amorphous In-Ga oxide (In:Ga = 1:2), In atom (bonded to 6 O at 2.12 to 2.35 Å), defect-free, quenched sample 4 / r²SCAN (remark: such values missed their lab check, which had only other elements; a learned potential made the glass) / quadrupole coupling C_Q of ¹¹⁵In -200 MHz / field-gradient asymmetry η 0.71
intermediate in the aqueous oxidation of the Si-H bond of Si(SiH3)F2-H (a cluster model of silicon) by H2O2 with HF, 3 further explicit waters, etchant at 1 mol/L, its parts already together, multistep oxidation; at this point: adduct / ωB97M-V/SMD//B3LYP-D4 / Si-H Wiberg bond order (bond to the leaving group) 0.84 / intrinsic atomic orbital charge on the central Si 1.32 e / intrinsic atomic orbital charge on the leaving H -0.21 e / Si-O Wiberg bond order (new bond) 0.48
Al(CH3)2 adsorbed on Al-terminated RuAl(100) precovered with 1.9 tmm per nm², 1.07 nm² cell, tmm: trimethylenemethane / RPBE//rev-vdW-DF2 (remark: the same calculation in rev-vdW-DF2 missed its lab check on clean surfaces) / formation energy (against Al(s), CH4(g) and H2(g)) 1.74 eV / change in adsorption energy from the clean surface (positive if weaker) 0.29 eV
Si–N bond cleavage by F⁻ in the silicon nitride cluster model SiF3-NHSi(NH2)3 in aqueous solution, associative pathway, 3 additional explicit waters, etchant concentration 1 mol/L / ωB97M-V/SMD//B3LYP-D4 (remark: this method missed its lab check) / electronic energy of the reactant complex relative to the separated reactants -46.9 kJ/mol / electronic energy of the first transition state relative to the separated reactants (Si-F forms) -33.1 kJ/mol / electronic energy of the first intermediate relative to the separated reactants (adduct) -103.2 kJ/mol / electronic energy of the second transition state relative to the separated reactants (Si-O forms) -67.8 kJ/mol / electronic energy of the second intermediate relative to the separated reactants (adduct) -77.2 kJ/mol / electronic energy of the third transition state relative to the separated reactants (H transfer) -69.5 kJ/mol
bare CoSi2(111), ending in a Si-Co-Si trilayer, Cl atom (bonded to Si and Co of the surface; one of 2 alike) of reacted SnCl4 (split into Cl2Sn (on Co and Si) and 2 × Cl (on Co and Si)), coverage 0.91 per nm² / RPBE ΔSCF on r²SCAN+rVV10 geometries (remark: its lab check passed, but had no case like this; other products may be lower) / core-level Cl 2p3/2 binding energy (from the Fermi level, calibrated to one measured line) 198.88 eV
cobalt silicide (CoSi) in P2_13, no. 198, randomly distributed N interstitials, defect-to-lattice-site ratio 6.2:100, initial spin moments aligned parallel / r²SCAN on PBEsol geometries (remark: some moments ended antiparallel, which may not be the lowest order; this functional tends to overestimate metals' moments) / mean size of an atom's magnetic moment 0.05 μB / largest size of an atom's magnetic moment 0.92 μB
SiH2I2* dissociation to SiHI2* and H* on the Ni/Si-terminated NiSi(111) surface at a preadsorbed I coverage of 5.2 nm⁻², slab area 1.16 × 10⁻¹⁴ cm² per cell / rev-vdW-DF2 (remark: this method missed its lab check on clean surfaces' barriers; the layer rearranges into a higher form than its reference, and a lower one may exist; an adsorbed state may be short-lived) / reverse activation barrier from the separately adsorbed products 0.66 eV
Si, S_Si-S_Si associate, charge +1, spin 1/2, about D3d symmetry, nucleus: Si with 4 Si at 2.35 to 2.36 Å, 4.47 Å from the atom with the most spin, mean of 6 alike / HSE (remark: probably depends on the cell's size; sensitive to the k-mesh) / net spin on the atom (in its Voronoi cell) 0.002 electrons / net s spin on the atom (in its PAW sphere) 0.001 electrons
β-Si3N4(0001) (NH2: 6.0 nm⁻², NH: 6.0 nm⁻²), band of the antisymmetric N-C stretch of CH3 bonded to N (one mode per cell) at the reacting site after the step N-H* + SiMe3(NMe2) → N-SiMe2(NMe2)* + CH4, computational cell 1.5 nm² in area / rev-vdW-DF2 (remark: not checked against measurements; the product may have lower forms) / infrared intensity (per cell, field normal to the surface) 3.8 km/mol
bare Si0.5Ge0.5(100) in the p(2×2) buckled-dimer reconstruction, Si atom (bonded to H and 3 C) of intact adsorbed SiHMe3, adsorbed at a surface density of 0.82 × 10¹⁴ per cm² / HSE06 ΔSCF on r²SCAN+rVV10 geometries (remark: its lab check passed, but had no case like this; one random arrangement of the alloy; less sure, as electrons probably drifted into a level that the hole pulls down) / core-level Si 2p3/2 binding energy (from the vacuum level of the adsorbate-free surface, calibrated to one measured line) 105.91 eV / core-level Si 2p3/2 binding-energy shift (relative to the substrate's own line) 1.68 eV
intermetallic Al3Hf in I4/mmm, no. 139, isolated 0.94 nm thick (112) slab, D0₂₂ structure, 4 atomic layers, 300 K, current along [11-1] / PBEsol on rescaled r²SCAN geometries (remark: not checked against measurements) / ballistic conductance per width (Fermi level shifted by -0.2 eV) 4.55 G₀/nm / ballistic conductance per width (Fermi level shifted by -0.1 eV) 5.94 G₀/nm / ballistic conductance per width (Fermi level shifted by +0.1 eV) 4.44 G₀/nm / ballistic conductance per width (Fermi level shifted by +0.2 eV) 4.21 G₀/nm
amorphous In2O3 (a-In2O3), In atom (bonded to 6 O at 2.11 to 2.59 Å), quenched, defect-free, sample ID 5 / r²SCAN (remark: such values missed their lab check, which had only other elements; a learned potential made the glass) / quadrupole coupling C_Q of ¹¹⁵In -209 MHz / field-gradient asymmetry η 0.19
(La, Na) co-doped Ruddlesden-Popper Sr5Ti4O13 (1 La and 1 Na on Sr sites per 2 formula units), lowest-energy ordering found, relaxed to zero stress, SG P1, in-plane axes of the ideal Ruddlesden-Popper cell labeled a ≤ b / GGA-PBEsol (remark: not checked against measurements; its symmetry isn't settled) / lattice constant a 3.867 Å / lattice constant b 3.868 Å / lattice constant c 36.020 Å / volume per formula unit 269.39 Å³ / mean bond angle at the anions that join octahedra 169.6 degrees
bare TiSi2 (001) substrate (C54 phase), C atom (bonded to 3 H and C; one of 4 alike) of intact adsorbed Si(OEt)4, adsorbed at a surface density of 0.64 × 10¹⁴ per cm² / r²SCAN on r²SCAN+rVV10 geometries (remark: the thin slab distorts; the surface is metastable, as it has a lower form) / Bader charge of C (ground state) 0.08 e / Bader charge of C (with the core hole, counting its charge) -1.10 e / adsorbate's gain of Bader electrons with the core hole (which overstates the charge transfer) 0.42 / range of the initial-state C 1s shifts over the like atoms (highest less lowest) 0.17 eV
gallium arsenide (GaAs), W_i, charge +3, spin 3/2, about Td symmetry, nucleus: As with 4 Ga at 2.44 to 2.45 Å, 8.52 Å from the atom with the most spin, mean of 12 alike / HSE / quadrupole coupling eQVzz/h of ⁷⁵As 9.15 MHz / field-gradient asymmetry η 0.22 / net spin on the atom (in its Voronoi cell) 0.002 electrons
near-interface hydrogen interstitial in a-SiO2/ML-MoS2, interface 1, 0.4 Å deep in monolayer MoS2, binds 1 O when in charge state +1 and 1 S when in charge state -1 / r²SCAN+rVV10 (remark: one site in one model; a metastable level in HSE06; includes a wider rearrangement of the stack; its depth differs with its charge; the same calculation in HSE06 missed its lab check) / transition level above valence band of monolayer MoS2 (+1/0) 1.55 eV
the reaction Ni(CH2CHCH2)(Cp)* → Ni(Cp)* + CH2CHCH2* on Si-terminated NiSi2(111) precovered with 5.2 CH2CHCH2 per nm², 1.15 nm² cell / r²SCAN+rVV10//rev-vdW-DF2 (remark: the same calculation in rev-vdW-DF2 missed its lab check on clean surfaces' barriers; the surface itself rearranges; the layer rearranges into a lower form than its reference; the barrier may be too high, as the path starts above the reactants' lowest state; counts from the reactant's rearranged layer; the top may be too high, as its layer is in a higher form than the reactant's; the search may have missed a lower arrangement of the layer; the path may rise further; a lower path may have been missed; only an estimate, as no saddle converged) / activation barrier from the adsorbed reactant 3.88 eV
4H-SiC in P63mc, vanadium (V, which isn't a vacancy) on Si's site next to interstitial C, 4H polytype, charge 0, spin 1/2, on the quasi-cubic site of Si, about Cs symmetry, nucleus: V with 5 C at 1.87 to 2.04 Å, part of the defect and with the most spin / HSE (remark: transition-metal guests' couplings missed their lab check; the orbital term is left out, and may be large) / principal ⁵¹V hyperfine value (smallest in size) 4.32 MHz / principal ⁵¹V hyperfine value (middle in size) -7.41 MHz / principal ⁵¹V hyperfine value (largest in size) -187 MHz / core-polarization part of the isotropic ⁵¹V hyperfine coupling -195 MHz
reaction HCOOH* → CHOH* + O* on Ru(10-15) precovered with 0.6 p-cymene per nm², 1.69 nm² cell, cymene: p-cymene / rev-vdW-DF2 (remark: this method missed its lab check on clean surfaces' barriers; an adsorbed state may be short-lived; the barrier may be far too high, as the path may not begin at the reactant's lowest pose; the search may have missed a lower arrangement of the layer) / activation barrier from the adsorbed reactant 0.88 eV
polar Pca2₁ Hf0.75Zr0.25O2 containing Ba on 6.25% of cation sites together with compensating O-site vacancies on 3.12% of O sites, unstressed, one Hf23Zr7Ba2O62 SQS, +P to −P along the lowest unconstrained path located, 32 f.u. switched / HSE06 on r²SCAN+rVV10 geometries (remark: not checked against measurements) / switching barrier 32.8 meV per formula unit
fluorinated wurtzite ZnO(10-10), with 11.9 F per nm², surface Zn atom (bonded to 2 F and O, and to Cl of the adsorbate; 1.4 Å below the adsorbate-free surface's top heavy atom) beside intact adsorbed HfCl4, coverage 0.75 per nm² / HSE06 ΔSCF on r²SCAN+rVV10 geometries (remark: its lab check passed, but had no case like this; the surface is metastable, as it has a lower form; its calibration, in a metal, may not carry over; at best metastable, as a reacted form is lower; a bond of the surface opens) / core-level Zn 2p3/2 binding energy (from the vacuum level of the adsorbate-free surface, calibrated to one measured line) 1029.40 eV
monoclinic HfO2 in P2_1/c, no. 14, Ti_Hf-N_i associate, charge +2, C1 symmetry, atom: the defect's N, with 2 O, 3 Hf and 1 Ti as neighbours / r²SCAN / single-atom (Einstein) wavenumber (stiffest axis, with all other atoms held) 901 cm-1 / single-atom (Einstein) wavenumber (middle axis, with all other atoms held) 763 cm-1 / single-atom (Einstein) wavenumber (softest axis, with all other atoms held) 298 cm-1
AlN in the NaCl (B1) structure containing 4.17% calcium and 4.17% germanium on the metal sites, zero stress, one Al44Ca2Ge2N48 special quasirandom structure (SQS) / r²SCAN (remark: not checked against measurements) / lattice constant a 4.085 Å
the transition state of the gas-phase abstraction Ru(PhEt)(chd) + F → Ru(cyclo[C(CH2CH2)CHCHCHCHCH])(chd) + HF, doublet path; PhEt: ethylbenzene, chd: 1,3-cyclohexadiene / ωB97X-D3(BJ) / magnitude of the imaginary frequency 1314 cm-1 / total Hirshfeld charge on the first reactant's atoms 0.37 e / net spin population on the first reactant's atoms 0.97
InAlP2:Mg (P-4m2, 12.5% of Al sites, [Mg] = 1.4×10²¹ cm⁻³), ordered alloy, periodic dopants in charge state q = 0, undoped lattice parameters from r2SCAN, w/o SOC / r²SCAN (remark: not checked against measurements) / energy of the conduction valley at 0.21 of the way from Γ to Z relative to the band edge (undoped host) 0.133 eV / change on doping in the energy of the conduction valley at 0.21 of the way from Γ to Z relative to the band edge 0.013 eV / energy of the conduction valley at R relative to the band edge (undoped host) 0.264 eV / change on doping in the energy of the conduction valley at R relative to the band edge -0.027 eV
clean AlN(10-10), band of the antisymmetric N-C stretch of CH3 bonded to N (the highest in wavenumber of 3 such; one mode per cell) at the reacting site after the step Hf(NMe2)4 → Hf(NMe2)3* + NMe2*, computational cell 0.9 nm² in area / HSE06-D3(BJ) (remark: the product may have lower forms) / mean length of the stretching bonds 1.437 Å
α-cristobalite SiO2(101) with 4.9 single silanols per nm², surface O atom (bonded to H and Si, and to W of the adsorbate; 0.1 Å above the adsorbate-free surface's top heavy atom) beside the adsorbed product of the step W(CO)6 → W(CO)5* + CO, coverage 0.61 per nm² / HSE06 ΔSCF on r²SCAN+rVV10 geometries (remark: its lab check passed, but had no case like this; the product may have lower forms) / core-level O 1s binding energy (from the vacuum level of the adsorbate-free surface, calibrated to one measured line) 539.27 eV / core-level O 1s binding-energy shift (relative to the substrate's own line) 1.32 eV
HCl on the Si-terminated PtSi(011) surface (axes b < a < c) with a precoverage of 10.1 F per nm², slab area 1.58 × 10⁻¹⁴ cm² per cell / rev-vdW-DF2 (remark: the surface itself rearranges; the layer rearranges into a lower form than its reference; an adsorbed state may be short-lived; the layer has a lower arrangement that the search missed; may include a further rebuilding of the surface) / Cl-H bond length within the adsorbate 1.29 Å
H2O on the Al-terminated (10-11) surface of Ni2Al3 / rev-vdW-DF2 / zero-point energy change on adsorption 0.07 eV / net Bader charge on the adsorbate -0.14 e / work function change on adsorption (one adsorbate per 1.21 nm²) -0.35 eV / highest harmonic wavenumber of the adsorbate 3565 cm-1
monoclinic Ga2O3, Al_Ga-Li_Ga associate, charge 0, spin 1, on the Ga site with 4 O at a mean 1.84 Å and the Ga site with 6 O at a mean 2.00 Å, about C1 symmetry, nucleus: O with 1 Ga at 1.90 Å, 1 Al at 1.94 Å and 1 Li at 1.98 Å, 3.06 Å from the atom with the most spin / DD-PBE0 on HSE06 geometries / isotropic ¹⁷O hyperfine coupling a -29.7 MHz / axial ¹⁷O hyperfine coupling b (A∥ = a + 2b) -63.3 MHz / quadrupole coupling eQVzz/h of ¹⁷O -12.8 MHz / net spin on the atom (in its Voronoi cell) 0.826 electrons
organosilicate glass (SiCOH) with CH2 as a quarter of its bridges (modelled as Si32C16O48H32), reaction Si-C + CH3OH → Si-OCH3 + H-C of one molecule with one Si-C bond, at one 1.86 Å bond picked as typical, with the attacked Si bonded to 2 O and 2 C, and the leaving C to 2 H and 2 Si at angles of 108°, 110° and 118° to the bond, before the molecule comes / r²SCAN+rVV10 (remark: the glass is a bond-switching model) / Bader charge of the attacked Si 3.04 e / Bader charge of the leaving C -1.41 e
intermediate of HF/H3O⁺-mediated Ge-Si bond scission in Ge(OH)3-SiH3, a cluster model of SiGe, in aqueous solution, 3 further explicit waters, etchant at 1 mol/L, its parts already together, associative path; at this point: adduct / ωB97M-V/SMD//B3LYP-D4 / Ge-Si Wiberg bond order (bond to the leaving group) 0.91 / intrinsic atomic orbital charge on the central Ge 1.34 e / intrinsic atomic orbital charge on the leaving Si 0.48 e / Ge-F Wiberg bond order (new bond) 0.52